Computed values

V3Fe [Pm-3n], on the lattice of V3Rh / optB86b-vdW / net magnetization: 0.00 μB/atom